Calculated properties

r²SCAN gives a (100)-oriented HfGa2Al surface in I4/mmm, No. 139 a surface energy of 1.52 J/m².

r²SCAN (on a learned potential's structures, which DFT didn't relax again where its forces were small, with any size correction from that potential's own relaxations) gives MgZrO3 in R3c, No. 161 a migration barrier for interstitial H in all three directions of 0.7 eV.

r²SCAN gives Co2Ga4O9 in C2/m, No. 12 a volume of 10.0 Å³ per atom.

r²SCAN gives TlBO3 in R-3c a net magnetic moment of 0.00 μB per atom.

r²SCAN+U gives Ca2NiIrO6 in P2_1/c, No. 14 a volume of 11.3 Å³ per atom.

HSE06 with spin-orbit coupling where it matters, averaged at 300 K gives Zn4Be6Ge3Si7N20 in Pm, No. 6 (carriers: holes) a mean hole mass in HSE06 of 1.25 mₑ.

r²SCAN predicts that MgTi36Si17N18 in P-6m2, No. 187 has a volume of 12.3 Å³ per atom.

r²SCAN gives Be9Zn3As4Te6 in C222 a bulk modulus of 65 GPa.